Calculated properties

According to r²SCAN, a neutral yttrium vacancy defect (VY) (next to 3 Mg, 12 Ni and 1 Y) in Mg1 Ni8 Y3 (Cm) (36-atom supercell) has a density of electronic states g(E) within roughly 0.4 eV on either side of the Fermi level of 0.850 states/eV per atom.
According to r²SCAN, the (110) surface of Ba2Ca3Ag2 (C2/m) (8.4 Å film) has a density of electronic states g(E) within roughly 0.2 eV on either side of the Fermi level of 0.964 states/eV per atom.
According to HSE, Ta1 W4(100) surface (I4/m) (14.2 Å thick film) has a density of electronic states g(E) within roughly 0.2 eV on either side of the Fermi level of 0.455 states/eV per atom.
At the GGA-PBEsol level, substitutional platinum on the iron site (PtFe) (site 2 of 4) in Fe4 Mn1 Ni4 Pd1 (P4mm) (25% Pt substitution) shows a density of electronic states g(E) within roughly 0.4 eV on either side of the Fermi level of 1.090 states/eV per atom, a near-EF spin polarization of -30.94 % and a maximum site-projected spin moment of 3.326 μ_B.